| crystal | space group | functional | heat of formation [eV/atom] |
|---|---|---|---|
| cubic LaYRhCu | F-43m, No. 216 | PBEsol | -0.4 |